compound & symmetry & method & remark & result \\
\hline
PbNpBr$_{6}$ & R$\bar{3}$, No. 148 & r²SCAN+rVV10 & - & site moments (Np) 2.98 μB; site moments (Br) -0.03 μB \\
Cs2RbGaF6 & Fm-3m & HSE06 & - & computed band gap 8.50 eV \\
ZrFePd$_{6}$ & P4/mmm, No. 123 & r²SCAN & - & mean Bader basin volume (Zr) 12.3 Å³; mean Bader basin volume (Fe) 11.2 Å³; mean Bader basin volume (Pd) 16.4 Å³ \\
Sr$_{2}$GeSb$_{2}$ & P2$_{1}$/c, No. 14 & r²SCAN+rVV10 & - & elastic constant (C11) 69.8 GPa; elastic constant (C12) 24.5 GPa; elastic constant (C13) 15.3 GPa; elastic constant (C22) 60.4 GPa; elastic constant (C23) 17.8 GPa; elastic constant (C33) 82.0 GPa \\
NiRhO$_{2}$ & Pmmm, No. 47 & r²SCAN+U & - & width of hyperbolic range 0.89 eV; mean interband ε2 from 800 to 2500 nm 7.9 \\
Sm$_{2}$Mo$_{2}$O$_{7}$ & I4$_{1}$/a, No. 88 & r²SCAN+U & - & mean Bader basin volume (Sm) 14.9 Å³; mean Bader basin volume (Mo) 10.9 Å³; mean Bader basin volume (O) 12.9 Å³ \\
TiV3W4 & Pmmm & r²SCAN & - & formation energy -0.02 eV per atom \\
PuAu$_{2}$Si$_{2}$ & I4/mmm, No. 139 & r²SCAN & - & plasma frequency 3.49 eV; rms Fermi velocity 3.68 ×10⁵ m/s; resistivity times mean free path 17.6 ×10⁻¹⁶ Ω m²; lowest plasma frequency 2.65 eV; highest plasma frequency 3.84 eV; resistivity times mean free path along best axis 15.6 ×10⁻¹⁶ Ω m² \\
Ti3Rh4Al8 & Fm-3m & r²SCAN & - & states at the Fermi level 0.35 per eV per atom \\
Sc5Si2Bi2 & Cmce & r²SCAN & - & elastic constant (C44) 33.1 GPa; elastic constant (C55) 53.5 GPa; elastic constant (C66) 34.6 GPa \\
Rb$_{6}$MnCl$_{8}$ & Fm$\bar{3}$m, No. 225 & r²SCAN+U+rVV10 shifted to the HSE06 gap & - & onset of direct absorption at 10 per μm 6.79 eV; direct absorption at 589 nm 0.00 per μm; efficiency of an ideal solar cell 0.5 μm thick by direct absorption 0.0 % \\
Y2ZrGe2 & P4/mbm & r²SCAN & - & states at the Fermi level per eV per atom of its element (Y 4d) 0.67; states at the Fermi level per eV per atom of its element (Zr 4d) 1.05; states at the Fermi level per eV per atom of its element (Ge 4s) 0.012; states at the Fermi level per eV per atom of its element (Ge 4p) 0.20 \\
SnSiP$_{3}$ & Pnma, No. 62 & r²SCAN & - & interband ε2 (0.5 eV) 11; interband ε2 (0.75 eV) 6.1; interband ε2 (1 eV) 6.2; interband ε2 (1.25 eV) 7.4; interband ε2 (1.5 eV) 13; interband ε2 (2 eV) 16 \\
NdNiP & P6$_{3}$/mmc, No. 194 & HSE06 & 4f levels left out & computed band gap 0.00 eV \\
Mo$_{2}$Mn$_{3}$Ni & P6$_{3}$/mmc, No. 194 & r²SCAN & - & formation energy 0.06 eV per atom \\
MgVPt$_{6}$ & P4/mmm, No. 123 & r²SCAN & - & quadrupole coupling size (V) 2.54 MHz; highest NQR line (V) 0.544 MHz \\
Sc$_{2}$RuSn$_{2}$ & C2/m, No. 12 & r²SCAN & - & plasma frequency 2.70 eV; rms Fermi velocity 3.76 ×10⁵ m/s; resistivity times mean free path 27.7 ×10⁻¹⁶ Ω m²; lowest plasma frequency 1.73 eV; highest plasma frequency 3.79 eV; resistivity times mean free path along best axis 15.6 ×10⁻¹⁶ Ω m² \\
Pd9InSb2 & P4/mmm & r²SCAN & - & mean Bader charge (Pd) -0.24 e; mean Bader charge (In) 0.81 e; mean Bader charge (Sb) 0.66 e \\
TiV$_{4}$Mo & F$\bar{4}$3m, No. 216 & r²SCAN & - & bulk modulus 194 GPa \\
CoAuTe$_{4}$ & C2/m, No. 12 & r²SCAN+rVV10 & - & interband ε2 (3 eV) 13; interband ε2 (5 eV) 5.1 \\
La$_{4}$Zn$_{3}$Si$_{5}$ & P$\bar{6}$m2, No. 187 & r²SCAN & - & interband ε2 (3 eV) 12; interband ε2 (5 eV) 9.4 \\
BaMg$_{9}$Au$_{3}$ & C2/m, No. 12 & r²SCAN & - & reflectance (450 nm) 70 %; reflectance (550 nm) 73 %; reflectance (633 nm) 73 %; reflectance (650 nm) 74 % \\
Rb2MoBr5Cl & Fmm2 & r²SCAN+U+rVV10 & - & electron density of states mass 2.2 m_e; effective density of conduction states at 300 K 8.2e+19 per cm³; distance to the next conduction band of its spin 1.27 eV; hole mass 2.0 m_e; hole density of states mass 4.0 m_e; effective density of valence states at 300 K 2e+20 per cm³ \\
ZnTcF$_{6}$ & R$\bar{3}$, No. 148 & r²SCAN & - & effective density of valence states at 300 K 4.4e+20 per cm³; distance to the next valence band of its spin 0.06 eV; distance to the valence top of the other spin 2.10 eV \\
Cu2HgSnTe2S2 & Fmm2 & r²SCAN+rVV10 & - & elastic constant (C44) 18.6 GPa; elastic constant (C55) 28.0 GPa; elastic constant (C66) 12.0 GPa \\
C8H5LiO4 & P21/c & r²SCAN+rVV10 & - & energy above hull 156 meV/atom; cohesive energy 5.43 eV/atom; density 1.72 g/cm³ \\
Sr$_{2}$Mg$_{5}$Zn$_{4}$ & C2/m, No. 12 & r²SCAN & - & interband ε2 (3 eV) 7.1; interband ε2 (5 eV) 2.4 \\
DyRu4B4 & I41/acd & r²SCAN & - & permittivity at 633 nm (ε1) 6.1; permittivity at 633 nm (ε2) 29 \\
Cu$_{7}$Ag & Cmmm, No. 65 & r²SCAN & - & colour CIELAB (L*) 85; colour CIELAB (a*) 1; colour CIELAB (b*) 8; colour CIELAB (C*) 8 \\
MoNi$_{6}$Ga & P4/mmm, No. 123 & r²SCAN & - & reflectance (450 nm) 64 %; reflectance (550 nm) 67 %; reflectance (633 nm) 66 %; reflectance (650 nm) 68 % \\
Tb$_{3}$Rh$_{4}$Ge$_{13}$ & Pm$\bar{3}$n, No. 223 & r²SCAN & - & nearest neighbours (Rh–Ge) 2.48 Å; nearest neighbours (Ge–Ge) 2.63 Å; nearest neighbours (Tb–Ge) 3.12 Å \\
LaNdZr$_{2}$O$_{7}$ & Imma, No. 74 & r²SCAN & - & formation energy -3.77 eV per atom \\